Calculated properties

Within r2SCAN meta-GGA, ZrAg₂SrF₈ (I4/mmm) is found to have an E_form of -3.12 eV/atom.
rhodium(III) oxide(II) was studied in G₀W₀@r2SCAN, where its smallest direct quasiparticle gap from G0W0 on top of r2SCAN equals 1.49 eV and its energy difference between the lowest direct and fundamental quasiparticle gaps (G₀W₀, r²SCAN starting point) equals 0.01 eV. In the lab, Rh2O3 (III, Pbca) shows a band gap of 1.2 eV.
GaCuCl₄ (P4̄2c) was studied in r2SCAN meta-GGA, where its net spin moment equals 0.00 μ_B/atom.
Within r2SCAN meta-GGA, Cs2O (Fm-3m) is found to have a lowest optic-mode frequency ω_opt,min of 95 cm⁻¹ and a width of the negative-permittivity region between 30 and 330 cm⁻¹ of 134 cm⁻¹.
Within DFT-LDA, Sn₃Li (F4̄3m) (compare: mixture) is found to have a LDA equilibrium volume of 27.48 Å³/atom and a LDA formation energy of -0.123 eV/atom.
Ge₄As₂Te₇ (R3̄m) was studied in r2SCAN+rVV10, averaged at 300 K, where its average hole effective mass equals 0.13 m₀.
strontium metaniobate (Pbcn) was studied in r2SCAN+rVV10, where its E_form equals -3.16 eV/atom.
Within HSE06 hybrid DFT, hafnon (hafnium silicate) is found to have a calculated band gap Eg of 7.27 eV. Measurements on HfSiO4 (amorphous) find a band gap of 6.0 eV.